[DFT-HSE06] tetragonal ZnErAsO (space group P4/nmm) (remark: 4f moments left out): magnetization M = 0.00 μB/atom
[DFT-r2SCAN] triclinic Ag2MoO4 (silver orthomolybdate) (space group P-1): formation enthalpy = -1.29 eV per atom; vs experimental value: Ag2MoO4 (Fd-3m): formation enthalpy -840.6 kJ/mol (298.15 K)
[DFT-r2SCAN] cubic TmP (thulium monophosphide) (space group Fm-3m), (100) slab: work function φ = 4.16 eV
[DFT-r2SCAN] (103) monoclinic ordered NiSn0.25Ge0.75 surface (space group P2_1/m), ISPIN = 1: surface energy γ = 1.35 J/m^2
[DFT-r2SCAN] rhombohedral HfScN2 (space group R-3m): theoretical density = 9.10 g/cm³, energy relative to the most stable decomposition products = -3 meV atom⁻¹, energy of cohesion = 7.10 eV per atom, density of states at the Fermi level = 0.22 per eV per atom
[HSE06+D3] Be2TeSe (space group I-42d): volume per atom = 18.7 Å3/atom
[r²SCAN+rVV10] orthorhombic OsScB2 (space group Pnma): surface energy for the energetically favored orientation and termination = 2.58 J/m^2
[DFT-r2SCAN] (100) tetragonal IrMnO4 surface (space group I4_1md): surface energy γ = 1.42 J/m^2
[r²SCAN+rVV10] hexagonal In4Au6K (space group P-6): bulk modulus B = 85 GPa
[DFT-HSE06] orthorhombic GaNd3O6 (space group Cmc2_1) (remark: 4f levels left out): calculated band gap Eg = 5.32 eV
[DFT-r2SCAN] monoclinic CuZn3O9P2 (space group C2/m): volume per atom = 11.1 Å3/atom
[DFT-r2SCAN] (10-12) hexagonal PdCeAs surface (space group P6_3/mmc): work function φ = 3.44 eV
[DFT-r2SCAN] rhombohedral SnSc17B36 (space group R-3m): magnetization M = 0.00 μB/atom
[r²SCAN+rVV10] orthorhombic ZnMgGe (space group Pnma): volume per atom = 17.4 Å3/atom
[r²SCAN+rVV10, from the elastic constants] tetragonal Tl8Ba (space group I4/mmm): polycrystalline P-wave velocity VP = 2.14 km/s, polycrystalline shear wave velocity vs = 0.99 km/s, Debye temperature (TD) derived from the elastic tensor = 105 K
[DFT-r2SCAN] ThNiSn (space group F-43m): bulk modulus B = 105 GPa
[r²SCAN, of the electrons alone, at long wavelengths] CrO3 (space group Ama2): birefringence = 0.470, real part of the refractive index = 1.934; vs experimental value: CrO3 (Ama2): refractive index 1.874 (film, at 564 nm)
[DFT-r2SCAN] orthorhombic VTaO5 (space group Pnma): OH adsorption free energy = 2.20 eV, overpotential for the oxygen evolution reaction (OER) = 1.09 V, Gibbs free energy change for converting adsorbed OH to adsorbed O = 2.32 eV, absolute difference between 1.6 eV and the free energy change of the OH-to-O step = 0.72 eV
[DFT-r2SCAN] (001) tetragonal Zn2Pd2Ba surface (space group I4/mmm) (remark: perhaps lowered by a distortion): surface energy γ = 0.88 J/m^2
[DFT-r2SCAN] (131) orthorhombic TaTiSi surface (space group Fddd): surface energy γ = 2.59 J/m^2
[r²SCAN+rVV10] monoclinic KSbP2S6 (space group P2_1): theoretical density = 2.82 g/cm³, energy relative to the most stable decomposition products = -28 meV atom⁻¹, energy of cohesion = 3.51 eV per atom
[DFT-r2SCAN] (0001) hexagonal Mn6TmGe6 surface (space group P6/mmm), slab: large: r²SCAN adsorption energy of N = -0.59 eV, r²SCAN adsorption energy of O = -0.67 eV, r2SCAN-calculated ΔΔE_ads(N − O) = 0.084 eV
[DFT-r2SCAN] orthorhombic Y2CaS4 (space group Pnma): magnetization M = 0.00 μB/atom
[DFT-r2SCAN] Pt2Mo-type Ni2V (space group Immm): shear modulus of elasticity = 95 GPa, E = 250 GPa